DFT results

HZO in No. 65
functional: GGA-PBEsol
ΘD (elastic): 528.6 K

Ca₃PbSe₄ in No. 123
functional: vdW-DF-cx
ΘD (elastic): 282.1 K

Sr3Bi2O4Te2 in R-3m
functional: rVV10
ΘD (elastic): 209.3 K

MgCd₂Sc₆Pb₃ in No. 12
functional: r²SCAN
ΘD (elastic): 255.2 K

CaCuAs in No. 187
functional: GGA-PBEsol
ΘD (elastic): 357.8 K

Ge7Si2C3 in Cm
functional: MACE-MPA-0 (machine-learned potential)
ΘD (elastic): 389.8 K

Cu₂AlGaO₄ in No. 166
functional: HSE12s
ΘD (elastic): 544.7 K

Y₆O₃N₂ in No. 12
functional: GGA-PBEsol
ΘD (elastic): 505.8 K

BiInF₆ in No. 148
functional: DFT-LDA
ΘD (elastic): 202.7 K

Zr₅TiGa₂C₂ in No. 38
functional: GGA-PBEsol
ΘD (elastic): 462.0 K

LaNi2In in Amm2
functional: SevenNet-l3i5 (machine-learned potential)
ΘD (elastic): 210.1 K

C6At6 in P21/c
functional: r²SCAN+D3(BJ)
ΘD (elastic): 133.8 K

ZrGa₃ in No. 139
functional: GGA-PBEsol
ΘD (elastic): 426.4 K

IrPt in No. 141
functional: r²SCAN
ΘD (elastic): 349.3 K

ZnSiO3 in Amm2, on the lattice of ZnGeO3
functional: GGA-PBEsol
ΘD (elastic): 463.4 K

Ta₃Nb₃Pt₂ in No. 25
functional: HSE
ΘD (elastic): 345.4 K